First-principles data

According to r²SCAN, orthorhombic Gd₂Mg₃Ni₂ (Cmmm) has a mean Bader atomic volume of gadolinium of 19.8 Å3, a mean Bader atomic volume of magnesium of 22.5 Å3 and a mean Bader atomic volume of nickel of 22.6 Å3.
At the r²SCAN level, monoclinic PbCu₄(SeO₃)₄Br₂ (C2/c) shows a calculated min. direct gap of 1.04 eV and a calculated E_gap with SO coupling of 1.00 eV.
At the r²SCAN level, Pd2ZrAl (R-3m) shows a PDOS(EF) of palladium 4d orbitals per eV per atom of Pd of 0.28, a PDOS(EF) of zirconium 4d orbitals per eV per atom of Zr of 0.88 and a PDOS(EF) of aluminum 3p orbitals per eV per atom of Al of 0.41.
According to r²SCAN, orthorhombic Ca₂PdN (Cmcm) has a DOS(EF) of 0.18 per eV per atom.
According to r²SCAN, tetragonal Zr₂NiZn (P4/mmm) has a minimum zirconium–nickel bond distance d_min of 2.78 Å and a minimum zirconium–zinc bond distance d_min of 2.87 Å.
According to r²SCAN, monoclinic Y₃Pt₄Ge₆ (P2₁/m) (remark: metallic, and in good metals electrons carry most of the heat) has a B/G of 3.18, a speed of sound (longitudinal) of 4.30 km/s, a vt of 2.03 km/s, a mean sound velocity vm of 2.28 km/s, a T_Debye of 254 K and a minimal lattice thermal conductivity (k_min) of 0.65 W/m-K.
According to r²SCAN, monoclinic Ca₈Ag₂Sn (C2/m) (remark: elastically unstable) has a 44 component of the elastic stiffness tensor in Voigt notation of 12.9 GPa, a 55 component of the elastic stiffness tensor in Voigt notation of 15.7 GPa, a 66 component of the elastic stiffness tensor in Voigt notation of -6.6 GPa, a 15 component of the elastic stiffness tensor in Voigt notation of -4.0 GPa, a 25 component of the elastic stiffness tensor in Voigt notation of 4.5 GPa and a 35 component of the elastic stiffness tensor in Voigt notation of 2.6 GPa.
According to r²SCAN, tetragonal LaRhGeN (P4/nmm) has a heat of formation of -1.1 eV atom⁻¹.